{"formula": "1T-TiSe2", "sg": "P-3m1", "case": "sheet, 4 layers", "xc": "DFT-PBEsol", "work function [eV]": 5.41}
{"formula": "CoPd(0 0 1)", "sg": "C2/m, no. 12", "case": "8.7 Å thick film", "xc": "DFT (r2SCAN)", "work function [eV]": 4.57}